Computed values

Ca2YCu2Si2S (space group R-3m) was studied in r2SCAN meta-GGA, where its ΔHf equals -1.02 eV/atom. Within r2SCAN+U, Cs2MnO4Sn (space group Pca21, No. 29) is found to have a ΔHf of -1.83 eV/atom. ZrIr (space group Cmcm) was studied in r2SCAN meta-GGA, where its ΔHf equals -0.97 eV/atom. BiFe3La2O9 (space group P3c1, No. 158) was studied in r2SCAN+U, where its ΔHf equals -2.39 eV/atom. Zr3Nb2Ge3 (space group P63/mcm) was studied in r2SCAN meta-GGA, where its ΔHf equals -0.80 eV/atom. AsCu2PS2 (space group P31, No. 144) was studied in r2SCAN meta-GGA, where its ΔHf equals -0.24 eV/atom. Fe14CoAl (space group Cmmm) was studied in r2SCAN meta-GGA, where its ΔHf equals -0.07 eV/atom. Ag3Bi2NaNi4O24V6 (space group P-1, No. 2) was studied in r2SCAN+U, where its ΔHf equals -1.81 eV/atom. Within r2SCAN meta-GGA, AcTaO4 (space group Cmc21) is found to have a ΔHf of -3.54 eV/atom. Within r2SCAN+rVV10, Pb2Te5Tl2Zr (space group P41, No. 76) is found to have a ΔHf of -0.61 eV/atom. Within r2SCAN meta-GGA, K2Co4AsTe3 (space group Amm2) is found to have a ΔHf of -0.34 eV/atom. HgSnTe4Zn (space group P-421m, No. 113) was studied in r2SCAN+rVV10, where its ΔHf equals -0.26 eV/atom. Within r2SCAN meta-GGA, N8Th6Y3 (space group P-31m, No. 162) is found to have a ΔHf of -1.63 eV/atom. Within r2SCAN meta-GGA, Y2VO4(AsO4) (space group I-4m2) is found to have a ΔHf of -2.96 eV/atom. BaI4Zn (space group P21/c, No. 14) was studied in r2SCAN meta-GGA, where its ΔHf equals -1.36 eV/atom. Within r2SCAN meta-GGA, VRe (space group Pm-3m) is found to have a ΔHf of -0.44 eV/atom.